DFT results

## BaCaAgAuBi2 [C2/m]
PET-OMat-S (machine-learned potential) results
transverse speed of sound in a polycrystal: 1.550 km/s
elastic Debye temperature: 164.8 K

## chromium niobium carbide CrNbC2 [Pmm2]
PBEsol results
transverse speed of sound in a polycrystal: 4.266 km/s
elastic Debye temperature: 665.5 K

## intermetallic ReFe4 [I4/mmm]
PBEsol results
transverse speed of sound in a polycrystal: 3.022 km/s
elastic Debye temperature: 443.5 K

## Pt3Ni2Cd [P4/mmm]
PBEsol results
transverse speed of sound in a polycrystal: 2.132 km/s
elastic Debye temperature: 295.8 K

## Ta3Mn3Ir3AlTl2 [Imm2]
SevenNet-0 (machine-learned potential) results
transverse speed of sound in a polycrystal: 1.381 km/s
elastic Debye temperature: 185.1 K

## yttrium copper sulfide YCuS2 [P2/m]
PBEsol results
transverse speed of sound in a polycrystal: 2.853 km/s
elastic Debye temperature: 351.0 K

## TaV2N [C2/m]
HSE06 results
transverse speed of sound in a polycrystal: 3.449 km/s
elastic Debye temperature: 499.0 K

## PbMg3Se2Te2 [Amm2]
PBEsol results
transverse speed of sound in a polycrystal: 1.611 km/s
elastic Debye temperature: 172.4 K